Simulation summary

indium phosphide, Mn_{In}, charge state -1, total spin 5/2, approximate point group Td (-43m) by PBEsol on HSE06 geometries → net unpaired spin on all indium atoms combined 0.24 electrons, net unpaired spin on all manganese atoms combined 4.39 electrons, net unpaired spin on all phosphorus atoms combined 0.37 electrons
silicon, In_{Si}–Se_{Si} pair, q = 0, S = 1/2, approximately C_3v symmetry by HSE06 (remark: probably depends on the cell's size) → net unpaired spin on all indium atoms combined 0.02 electrons, net unpaired spin on all selenium atoms combined 0.03 electrons, net unpaired spin on all silicon atoms combined 0.95 electrons
bixbyite indium(III) oxide (No. 206), Ir_{In}, defect charge +3, S = 3/2, In position (6 × O, d_avg = 2.18 Å), ~S6 point symmetry by DD-PBE0 on HSE06 geometries → net unpaired spin on all indium atoms combined 0.04 electrons, net unpaired spin on all iridium atoms combined 1.63 electrons, net unpaired spin on all oxygen atoms combined 1.33 electrons